Simulation summary

r²SCAN+rVV10 gives gallium-doped Hf₀.₅Zr₀.₅O₂ in the polar Pca2_1 phase, Ga on 6.25% of cation sites with compensating V_O on 1.56% of O sites (uniform cation-plane-crossing switching path through Pbcm (oxygen crosses), (111) film, ε_biax = +2%, one quasirandom Hf₁₅Zr₁₅Ga₂O₆₃ cell) (remark: this method missed its lab check; real films switch at far lower fields) a homogeneous-switching coercive field from the path's steepest slope, forward of 16.0 MV/cm and an intrinsic coercive field from the maximum slope of the switching path, backward of 15.4 MV/cm.
LDA gives B-doped wurtzite AlN with B on 8.33% of cation sites (+2% biaxially strained (0001) film, disorder represented by a single Al₄₄B₄N₄₈ SQS, concerted polarization flip through the flat-layered hexagonal structure) (remark: the same calculation in r2SCAN+rVV10 missed its lab check; real films switch at far lower fields) a homogeneous-switching coercive field from the path's steepest slope, forward of 27.4 MV/cm and an intrinsic coercive field from the maximum slope of the switching path, backward of 27.5 MV/cm.
PBEsol predicts that aluminum-doped Hf₀.₅Zr₀.₅O₂ in the polar Pca2_1 phase, Al on 6.25% of cation sites with compensating V_O on 1.56% of O sites (stress-free, one Hf₁₅Zr₁₅Al₂O₆₃ SQS, homogeneous ferroelectric reversal, oxygen shifting across the cation planes via the Pbcm phase) (remark: the same calculation in r2SCAN+rVV10 missed its lab check; real films switch at far lower fields) has a homogeneous-switching coercive field from the path's steepest slope, forward of 17.7 MV/cm and an intrinsic coercive field from the maximum slope of the switching path, backward of 15.2 MV/cm.
PBEsol gives magnesium-doped ZrO₂ in the polar Pca2_1 phase, Mg on 3.12% of cation sites with compensating V_O on 1.56% of O sites (uniform cation-plane-crossing switching path through Pbcm (oxygen crosses), (001) film, ε_biax = 0%, one quasirandom Zr₃₁MgO₆₃ cell) (remark: the same calculation in r2SCAN+rVV10 missed its lab check; real films switch at far lower fields) a homogeneous-switching coercive field from the path's steepest slope, forward of 14.4 MV/cm and an intrinsic coercive field from the maximum slope of the switching path, backward of 14.3 MV/cm.
r²SCAN+rVV10 gives calcium-doped ZrO₂ in the polar Pca2_1 phase, Ca on 3.12% of cation sites with compensating V_O on 1.56% of O sites ((001) film, +2% biaxial strain, Zr₃₁CaO₆₃ SQS cell, homogeneous polarization switching with polar and spacer layers interchanged) (remark: this method missed its lab check; the path passes a structure below both polar states; real films switch at far lower fields) a homogeneous-switching coercive field from the path's steepest slope, forward of 23.4 MV/cm and an intrinsic coercive field from the maximum slope of the switching path, backward of 14.4 MV/cm.
LDA gives polar orthorhombic (Pca21) Hf₀.₅Zr₀.₅O₂ with Ce on 6.25% of the cation sites (film orientation (001), biaxial strain -2%, one Hf₁₅Zr₁₅Ce₂O₆₄ SQS, switching path: uniform, via tetragonal) (remark: the same calculation in r2SCAN+rVV10 missed its lab check; real films switch at far lower fields) a homogeneous-switching coercive field from the path's steepest slope, forward of 11.7 MV/cm and an intrinsic coercive field from the maximum slope of the switching path, backward of 10.6 MV/cm.
PBEsol predicts that polar orthorhombic (Pca21) Hf0.5Zr0.5O2 with Mg on 6.25% of the cation sites and compensating vacancies on 3.12% of the O sites (stress-free, one quasi-random Hf15Zr15Mg2O62 cell, uniform polarization reversal through the tetragonal structure) (remark: the same calculation in r2SCAN+rVV10 missed its lab check; the tetragonal structure is distorted; real films switch at far lower fields) has a homogeneous-switching coercive field from the path's steepest slope, forward of 10.1 MV/cm and an intrinsic coercive field from the maximum slope of the switching path, backward of 8.6 MV/cm.
LDA gives Pca21-phase HfO₂ doped with 6.25% Y and 6.25% Sc (cation-site basis) and containing 3.12% compensating O vacancies (O-site basis) (stress-free, one Hf₂₈Y₂Sc₂O₆₂ SQS, homogeneous ferroelectric reversal, oxygen shifting across the cation planes via the Pbcm phase) (remark: the same calculation in r2SCAN+rVV10 missed its lab check; real films switch at far lower fields) a homogeneous-switching coercive field from the path's steepest slope, forward of 20.2 MV/cm and an intrinsic coercive field from the maximum slope of the switching path, backward of 22.4 MV/cm.
r2SCAN gives Mg-Hf co-doped wurtzite Al₀.₆₇Sc₀.₃₃N with 2.08% Mg and 2.08% Hf on the cation sites (0 GPa, one Al₃₀Sc₁₆HfMgN₄₈ quasirandom supercell, spatially uniform +P to −P switching through P6_3/mmc) (remark: the same calculation in r2SCAN+rVV10 missed its lab check; real films switch at far lower fields) a homogeneous-switching coercive field from the path's steepest slope, forward of 12.2 MV/cm and an intrinsic coercive field from the maximum slope of the switching path, backward of 11.3 MV/cm.
r²SCAN+rVV10 gives polar orthorhombic (Pca21) HfO2 with uncompensated vacancies on 1.56% of the O sites ((111) film at +2% biaxial strain, Hf32O63 cell, uniform polarization reversal through the tetragonal structure) (remark: this method missed its lab check; real films switch at far lower fields) a homogeneous-switching coercive field from the path's steepest slope, forward of 14.9 MV/cm and an intrinsic coercive field from the maximum slope of the switching path, backward of 15.3 MV/cm.
PBEsol predicts that polar orthorhombic (Pca21) ZrO₂ with Ti on 3.12% of the cation sites (mechanically free, single SQS configuration Zr₃₁TiO₆₄, uniform polarization flip, spacer layers turn polar and polar layers turn into spacers) (remark: the same calculation in r2SCAN+rVV10 missed its lab check; another path to the same state is lower; real films switch at far lower fields) has a homogeneous-switching coercive field from the path's steepest slope, forward of 15.1 MV/cm and an intrinsic coercive field from the maximum slope of the switching path, backward of 15.2 MV/cm.
r²SCAN+rVV10 predicts that Ca-doped wurtzite GaN with 6.25% cation substitution and compensating N vacancies on 2.08% of N sites (0 GPa, one Ga₄₅Ca₃N₄₇ quasirandom supercell, spatially uniform +P to −P switching through P6_3/mmc) (remark: this method missed its lab check; real films switch at far lower fields) has a homogeneous-switching coercive field from the path's steepest slope, forward of 40.5 MV/cm and an intrinsic coercive field from the maximum slope of the switching path, backward of 40.4 MV/cm.